amorphous HfO2 slab terminated by 6.7 F per nm², reaction MoO2Cl2 → MoO2Cl* + Cl* at a full inhibitor layer of butanethiol (bound by BuSH + F* → C4H9S* + HF; 4.2 per nm²), less one molecule per cell,, 1.19 nm² cell / optB88-vdW//r²SCAN+rVV10 (remark: not checked against measurements; an unconfirmed saddle; one patch of a glass that a learned potential made; the slab has a lower form) / transition-state energy difference between the inhibited and uninhibited surfaces (inhibited − uninhibited, each at its best site) 0.79 eV
pristine Ru(0001), reaction [C4H9S]* + AlH3(NMe3) → H* + [C4H9S]AlH2(NMe3)* (AlH3(NMe3) = trihydrido(trimethylamine)aluminium) at a full inhibitor layer of butanethiol (bound by BuSH → C4H9S* + ½ H2; 5.7 per nm²), less one molecule per cell,, 1.57 nm² cell, gas at 10 Pa / transition-state theory on optB88-vdW//r²SCAN+rVV10 (remark: not checked against measurements; a higher saddle may lie on the way; an upper limit; other bonds change too; with estimated vibrations) / log10(r_net / s⁻¹) per site at 150 °C, competing reactions neglected 4.4 / log10(r_net / s⁻¹) per site at 250 °C, competing reactions neglected 4.4 / log10(r_net / s⁻¹) per site at 350 °C, competing reactions neglected 3.9
pristine Co(0001), reaction C4H10O3P* → C4H10O2P* + O* at a full inhibitor layer of butylphosphonic acid (bound by BuPO3H2 → PC4H10O3* + ½ H2; 5.4 per nm²), 1.47 nm² cell / transition-state theory on rev-vdW-DF2//r²SCAN+rVV10 (remark: r2SCAN+rVV10 missed its lab check on layers' densities and losses; the products may lie far above their lowest places; with estimated vibrations) / log10 of the back-reaction rate constant in s⁻¹ at 250 °C 12.5
4H-SiC(0001) with 1 ML of H (one atop each surface Si), reaction Si-H* + MoF6 → Si-F* + MoHF5, 0.98 nm² cell, gas at 10 Pa / transition-state theory on rev-vdW-DF2//r²SCAN+rVV10 (remark: this method missed its lab check on sticking probabilities; on the hexagonally stacked one of this polytype's two terraces) / log10 of the back-reaction rate constant in s⁻¹ at 250 °C -1.5 / lg of the reactive collision probability at the surface at 250 °C -16.0
non-crystalline SiO2 with 4.1 surface OH groups per square nanometer, TiBr4 adsorbed on a full inhibitor layer of (dimethylamino)trimethylsilane (bound by SiMe3(NMe2) + H* → SiC3H9* + C2H7N; 2.8 per nm²), less one molecule per cell,, 1.45 nm² cell / r²SCAN+rVV10 (remark: not checked against measurements; one patch of a glass that a learned potential made; the slab has a lower form) / molecular adsorption energy, E(surface + molecule) − E(surface) − E(molecule) -0.50 eV
(0001) face of AlN with NH2 on three quarters of the surface aluminum atoms and NH3 on the remainder, after MoO2Br2 converts one N-H* site to N-MoO2Br* with loss of HBr, H2 adsorbed, 1.00 nm² cell / transition-state theory on HSE06-D3(BJ)//r²SCAN+rVV10 (remark: not checked against measurements; the polar slab has an unscreened field; the precursor's own reaction is doubtful) / Arrhenius activation energy Ea,des for desorption of the intact molecule, T = 250 °C 0.01 eV / base-10 logarithm of the rate constant for desorption of the intact molecule in s⁻¹ at 150 °C 12.5 / base-10 logarithm of the rate constant for desorption of the intact molecule in s⁻¹ at 250 °C 12.6 / base-10 logarithm of the rate constant for desorption of the intact molecule in s⁻¹ at 350 °C 12.6 / base-10 logarithm of the rate constant for desorption of the intact molecule in s⁻¹ at 450 °C 12.5
Si(100)-(2×1), with one NH2 and one H on each dimer, and every NH2 on the same side of the row, reaction [C4H9S]* + MoO2Cl2 → Cl* + [C4H9S]MoO2Cl at a full inhibitor layer of butanethiol (bound by BuSH + NH2* → C4H9S* + NH3; 3.4 per nm²), 1.18 nm² cell, gas at 10 Pa / transition-state theory on optB88-vdW//r²SCAN+rVV10 (remark: not checked against measurements; an unconfirmed saddle; with estimated vibrations) / log10(r_net / s⁻¹) per site at 250 °C, competing reactions neglected -9.5 / log10(r_net / s⁻¹) per site at 400 °C, competing reactions neglected -7.9 / log10(r_net / s⁻¹) per site at 550 °C, competing reactions neglected -6.8
model of the native oxide film on cobalt, wurtzite CoO(0001) with bridging OH at a surface density of 5.7 nm⁻², reaction RuCpEt(CO)2 → Ru(C5H5)(CO)2* + Et* (RuCpEt(CO)2 = dicarbonyl(cyclopentadienyl)(ethyl)ruthenium), 1.40 nm² cell / optB88-vdW//r²SCAN+rVV10 (remark: r2SCAN+rVV10 missed its lab check on barriers; a lower path may exist; the saddle may be that of another motion; this method nearly closes the oxide's gap) / activation barrier from the adsorbed state 1.40 eV / transition-state energy relative to the separated reactants 0.60 eV
bare W(110), reaction Hf(NMe2)4 → C8H23HfN4* + H* (by C-H scission; Hf(NMe2)4 = tetrakis(dimethylamido)hafnium) at a full inhibitor layer of 1-octanethiol (bound by OctSH → C8H17S* + ½ H2; 6.1 per nm²), 1.48 nm² cell / r²SCAN+rVV10 (remark: not checked against measurements; from a constrained structure, not a true saddle) / transition-state energy relative to the separated reactants 11.09 eV / activation barrier from the adsorbed state 11.60 eV / transition-state energy difference between the inhibited and uninhibited surfaces (inhibited − uninhibited, each at its best site) 14.71 eV
TiN(111) fully covered by F atoms sitting where the next N layer would be, (cyclopentadienyl)tris(dimethylamido)hafnium adsorbed, 0.93 nm² cell / transition-state theory on r²SCAN+rVV10 (remark: not checked against measurements) / Arrhenius activation energy Ea,des for desorption of the intact molecule, T = 250 °C 0.62 eV / log10 of the prefactor of molecular desorption in s⁻¹ at 250 °C 18.8 / base-10 logarithm of the rate constant for desorption of the intact molecule in s⁻¹ at 150 °C 11.4 / base-10 logarithm of the rate constant for desorption of the intact molecule in s⁻¹ at 250 °C 12.8
amorphous InGaZnO4 with 6.9 OH per nm², reaction O-H* + MoF6 → O-MoF5* + HF (with that O pulled off the surface in the product's settled form), 1.16 nm² cell, gas at 10 Pa / transition-state theory on optB88-vdW//r²SCAN+rVV10 (remark: not checked against measurements; a lower, reacted state exists; one patch of a glass that a learned potential made; other bonds change too; the slab has a lower form; with estimated vibrations) / kB T² d ln k_des/dT for the gaseous product at 250 °C 0.87 eV / lg(k_des/s⁻¹) for gaseous product desorption, T = 250 °C 8.0
a-Si3N4 with 4.3 NH2/nm² and 4.3 NH/nm², reaction N-H* + Rh(acac)3 → N-Rh(acac)2* + Hacac (Rh(acac)3 = tris(acetylacetonato)rhodium), 2.33 nm² cell / r²SCAN+rVV10 (remark: its edge-sharing tetrahedra may be unusually reactive; one patch of a glass that a learned potential made; the slab has a lower form) / Rh–N bond length of the newly formed bond in the product 1.95 Å
amorphous MoO3 slab with a surface OH density of 4.1 per nm², modeling the native oxide on molybdenum, reaction Mo(MeCp)(CO)2(NO) → Mo(MeCp)(CO)(NO)* + CO (Mo(MeCp)(CO)2(NO) = dicarbonyl(methylcyclopentadienyl)(nitrosyl)molybdenum), 1.46 nm² cell / optB88-vdW//r²SCAN+rVV10 (remark: r2SCAN+rVV10 missed its lab check on barriers; from a constrained structure, not a true saddle; one patch of a glass that a learned potential made) / activation barrier from the adsorbed state 0.50 eV / transition-state energy relative to the separated reactants -0.78 eV
unpassivated, adsorbate-free p(2x2) Ge(100) with asymmetric surface dimers, Si2H6 adsorbed, 1.28 nm² cell / r²SCAN+rVV10 / shortest distance from the molecule's H to the surface's Ge 1.96 Å / maximum Si-H bond elongation upon adsorption 4 %
bare Cu(111), reaction Ru(PhEt)(Et-chd) → RuC8H12* + C8H10* (Ru(PhEt)(Et-chd) = (1-ethyl-1,4-cyclohexadiene)(ethylbenzene)ruthenium), 1.48 nm² cell / rev-vdW-DF2//r²SCAN+rVV10 (remark: r2SCAN+rVV10 missed its lab check on barriers; an approximate top, which may be no true saddle) / activation barrier from the adsorbed state 0.90 eV / transition-state energy relative to the separated reactants -0.03 eV
O-precovered Mo(110) (θ = 0.5 ML, threefold hollows, 2×1 structure), reaction Ru(tmm)(CO)3 → Ru(tmm)(CO)2* + CO* (Ru(tmm)(CO)3 = tricarbonyl(trimethylenemethane)ruthenium), 1.12 nm² cell / optB88-vdW//r²SCAN+rVV10 (remark: r2SCAN+rVV10 missed its lab check on barriers) / transition-state energy relative to the separated reactants -0.41 eV
amorphous Al2O3 with 7.2 OH per nm², reaction O-H* + Ru(acac)2(CO)2 → O-Ru(acac)(CO)2* + Hacac (Ru(acac)2(CO)2 = bis(acetylacetonato)dicarbonylruthenium), 2.22 nm² cell / rev-vdW-DF2//r²SCAN+rVV10 (remark: not checked against measurements; one patch of a glass that a learned potential made; the slab has a lower form) / ΔE_rxn (separated reactants → adsorbed products) -0.45 eV / E(separated products) − E(separated reactants) 1.00 eV / desorption energy of the gaseous by-product 1.45 eV
GaN(0001), with OH on three in four of the top Ga atoms and H2O on the rest, MoO2Cl2 adsorbed, 1.05 nm² cell / HSE06-D3(BJ)//r²SCAN+rVV10 (remark: not checked against measurements; includes a rearrangement of the surface; the polar slab has an unscreened field; the slab has a lower form) / molecular adsorption energy, E(surface + molecule) − E(surface) − E(molecule) -1.64 eV
hydroxylated h-La2O3(0001) with 10.0 OH nm⁻², reaction Ru(tmm)(CO)3 → Ru(tmm)(CO)2* + CO (Ru(tmm)(CO)3 = tricarbonyl(trimethylenemethane)ruthenium), 1.20 nm² cell / ωB97M-V//r²SCAN+rVV10 (remark: not checked against measurements; other bonds change too; the slab has a lower form; the surface has many forms, and lower ones may exist) / ΔE_rxn (separated reactants → adsorbed products) 0.55 eV / E(separated products) − E(separated reactants) 0.60 eV / desorption energy of the gaseous by-product 0.05 eV
disordered RuO2 layer on Ru(0001), with 3.8 OH per nm² (a model of ruthenium's native oxide), carrying the product of O-H* + MoOF4 → O-MoOF3* + HF, reaction MoOF3* + H2 → MoHOF2* + HF, 1.57 nm² cell / r²SCAN+rVV10 (remark: one patch of a glass that a learned potential made) / H–F separation at the saddle point for the bond that forms 1.10 Å / Mo–H separation at the saddle point for the bond that forms 1.91 Å / transition-state distance of the cleaved H-H bond 1.07 Å / dTS(Mo–F) of the bond cleaved in the reaction 2.46 Å / lower bound on the magnitude of the imaginary vibrational frequency at the transition state 392 cm^-1 / ZPE(TS) − ZPE(separated reactants) 0.10 eV
bare Ru(0001) versus α-cristobalite SiO2(101) with 4.9 Cl per nm², initial uptake of RuO4 with no inhibitor, precursor at 10 Pa / transition-state theory on optB88-vdW//r²SCAN+rVV10 (no better than guessing on published processes) (remark: r2SCAN+rVV10 missed its lab check on sticking probabilities; first steps on ideal surfaces, not a film's selectivity; the limits are for a further step that takes 1 s or no time; this approach missed its lab check on selectivity; uptake on Ru(0001) may be too high) / lower limit of log10 of the uptake rate on Ru(0001) over that on chlorinated cristobalite (150 °C) 15.8 / lower limit of log10 of the uptake rate on Ru(0001) over that on chlorinated cristobalite (250 °C) 13.6 / lower limit of log10 of the uptake rate on Ru(0001) over that on chlorinated cristobalite (350 °C) 12.0 / upper limit of log10 of the uptake rate on Ru(0001) over that on chlorinated cristobalite (150 °C) 19.3 / upper limit of log10 of the uptake rate on Ru(0001) over that on chlorinated cristobalite (250 °C) 18.8 / upper limit of log10 of the uptake rate on Ru(0001) over that on chlorinated cristobalite (350 °C) 18.3
uncovered Ru(0001) versus amorphous Al2O3 with a surface density of 7.2 F per nm², initial uptake of bis(ethylcyclopentadienyl)ruthenium with no inhibitor, precursor at 10 Pa / transition-state theory on rev-vdW-DF2//r²SCAN+rVV10 (no better than guessing on published processes) (remark: this method missed its lab check on sticking probabilities; first steps on ideal surfaces, not a film's selectivity; one patch of a glass that a learned potential made; the limits are for a further step that takes 1 s or no time; the slab has a lower form; this approach missed its lab check on selectivity; uptake on Ru(0001) may be too high; uptake on fluorinated Al2O3 may be too low) / log10(r_Ru(0001) / rF-Al2O3), lower limit, at 150 °C 35.0 / log10(r_Ru(0001) / rF-Al2O3), lower limit, at 250 °C 29.3 / log10(r_Ru(0001) / rF-Al2O3), lower limit, at 350 °C 25.3 / upper limit of log10 of the precursor uptake rate on Ru(0001) divided by that on the fluorinated Al2O3 surface at 150 °C 43.6 / upper limit of log10 of the precursor uptake rate on Ru(0001) divided by that on the fluorinated Al2O3 surface at 250 °C 38.7 / upper limit of log10 of the precursor uptake rate on Ru(0001) divided by that on the fluorinated Al2O3 surface at 350 °C 35.3
hydroxylated monoclinic ZrO2(-111), with 4.5 bridging OH per nm², tricarbonyl(trimethylenemethane)ruthenium adsorbed on a full inhibitor layer of ethanol (bound by EtOH + OH* → C2H5O* + H2O; 4.5 per nm²), 1.33 nm² cell / rev-vdW-DF2//r²SCAN+rVV10 (remark: not checked against measurements) / molecular adsorption energy, E(surface + molecule) − E(surface) − E(molecule) -0.38 eV